Calculations on HfCl$_{4}$ on fluorinated rutile SnO$_{2}$(110) (4.7 terminal F and 4.7 bridging F per nm²) (0.78 intact molecules per nm²) with rev-vdW-DF2//r2SCAN+rVV10 (remark: not checked against measurements; partly dissociated, with a bond stretched by over 18%; depends on the slab's thickness; a bond of the surface opens) yield a ΔE$_{ads}$ (negative means binding) of -1.05 eV. Calculations on the reaction CH3C(C)CH2* → CH2C(C)CH2* + H* on Al-terminated Al3Ta(110) with rev-vdW-DF2 (remark: this method missed its lab check) yield a forward activation barrier from the adsorbed reactant of 1.32 eV. With r²SCAN, we obtain for hcp-Ru STGB (10$\bar{1}$2)[1$\bar{2}$10] with Mn solute (replacing ruthenium 2.9 Å from the grain-boundary plane, one solute atom for every 0.69 nm²) (remark: this method missed its lab check) a solute segregation energy, referenced to a substitutional site in bulk Ru (negative values favour segregation) of -0.10 eV. With harmonic transition-state theory on RPBE//rev-vdW-DF2, we obtain for the reaction NbCp(CO)* → Nb(Cp)* + CO* on Si-terminated NbSi2(10-12) (remark: the surface itself rearranges; no saddle, as the path falls straight to the products) a log10 of the forward rate coefficient in s⁻¹ at 200 °C of 13.0, a log10 of the forward rate coefficient in s⁻¹ at 300 °C of 13.1 and a log10 of the forward rate coefficient in s⁻¹ at 400 °C of 13.1. With RPBE ΔSCF on r2SCAN+rVV10 geometries, we obtain for a Cl atom (bonded to Mo, and to Ir of the surface; Cl-Mo 2.82 Å, Cl-surface Ir 2.36 Å) of intact adsorbed MoOCl4 on adsorbate-free Ir(111) (coverage = 0.98/nm2) (remark: its lab check passed, but had no case like this; partly dissociated, with a bond stretched by over 18%; at best metastable, as a reacted form is lower) a Cl 2p3/2 BE (vs. E$_{F}$, one-point calibration to experiment) of 197.65 eV. With PBEsol at r2SCAN's lattice, we obtain for interstitial F in wurtzite GaN (P63mc) (charge +1, C1 symmetry) a F-N bond distance at the defect site of 1.513 Å. Calculations on a shorted capacitor of wurtzite Al0.67Sc0.33N (0001) on Ti-ended TiN(111) and under Ru(0001) (8 cation planes thick, ordered alloy with zigzag chains of the rarer cation, rock-salt TiN and hcp Ru strained to fit the film, abrupt single-domain model, polarized away from the top interface) with TASK on r2SCAN+rVV10 geometries (remark: the same calculation in HSE06 missed its lab check; the bottom electrode is strained by up to 5.6%) yield a Φ$_{n}$ (P pointing away from the interface) of 2.03 eV, an n-type SBH (polarization into the interface) of 2.10 eV, a hole barrier Φ$_{h}$ at the interface with negative bound polarization charge of 1.94 eV and a hole injection barrier at the electrode to which the polarization points of 1.87 eV. Calculations on P in place of one Ta atom 3.3 Å below the Si-terminated TaSi2(10-12) surface (P relaxes off the site) with rev-vdW-DF2 (remark: metastable, as a structure with a displaced host atom lies lower) yield a height of the phosphorus atom over the uppermost atoms of the pristine surface of -3.18 Å, an off-site relaxation distance of phosphorus of 0.92 Å, a distance between P and the closest Si atom of 2.33 Å, a distance between P and the closest Ta atom of 2.67 Å, a Bader charge of the phosphorus atom of -1.15 e and a maximum host-atom displacement of 0.48 Å.